First-principles data

Task: estimate the the study of a defect in HSE06 (with r2SCAN+rVV10's lattice and size correction) result for Br on the Te site in YAl3Te6 in P-31c.
Answer: HSE06 bromine donor ionization energy 0.51 eV, defect acceptor charge transition level (CTL) relative to EV from the HSE06 hybrid functional 2.11 eV and HSE06 depth of the defect's deepest level from the nearer band edge 0.51 eV

Q: What does the study of a defect in HSE06 (with r2SCAN+rVV10's lattice and size correction) give for Br on Te's site in ScAl3Te6 in P-31c?
A: The HSE06 bromine donor ionization energy is 0.41 eV, the defect acceptor charge transition level (CTL) relative to EV from the HSE06 hybrid functional is 1.93 eV and the HSE06 depth of the defect's deepest level from the nearer band edge is 0.41 eV.

Task: estimate the the study of a defect in HSE06 (with r2SCAN+rVV10's lattice and size correction) result for Br on the Se site in Al2TeSe2 in I4_1md.
Answer: HSE06 bromine donor ionization energy 1.25 eV, defect acceptor charge transition level (CTL) relative to EV from the HSE06 hybrid functional 2.07 eV and HSE06 depth of the defect's deepest level from the nearer band edge 1.25 eV

Task: estimate the a hydrogen-like model (on r2SCAN's band mass) result for Br on the O site in MgAl2O4 in Cmm2 (remark: a hydrogen-like estimate).
Answer: HSE06 bromine donor ionization energy 0.08 eV and HSE06 depth of the defect's deepest level from the nearer band edge 0.08 eV